First-principles data

hybrid DFT (HSE06) gives Lu₂BaO₄ (No. 62) a net spin moment of 0.00 μ_B/atom.

DFT (r2SCAN) gives Mn7InN2 (P4/mmm) a net spin moment of 0.26 μ_B/atom.

DFT (r2SCAN) predicts that Cr₃Mg₂SbS₈ (No. 166) has a net spin moment of 0.00 μ_B/atom.

vdW-DF-cx predicts that CsTlO2 (P63/mmc) has a net spin moment of 0.00 μ_B/atom.